Calculated properties

[r2SCAN] InGaZnO₄ in a low-density amorphous state at 5.24 g/cm³, O atom (neighbours Ga at 1.85 Å (which has 4 O), Zn at 1.93 Å (4 O), In at 2.17 Å (6 O); 3.27 Å from the defect) at an O vacancy (charge 0; the missing O was bonded to 1 Ga and 2 Zn; nearest metals Ga at 1.6 Å, Zn at 1.7 Å, Zn at 2.1 Å, Zn at 2.9 Å and Ga at 3.0 Å) (remark: not checked against measurements; a learned potential made the glass; includes a lasting rearrangement of the glass; with the core hole its sign may differ): initial-state O 1s binding-energy shift (relative to its element's mean in the defect-free film) = -0.07 eV, initial-state O 1s binding-energy shift (relative to the same atom without the defect) = 0.39 eV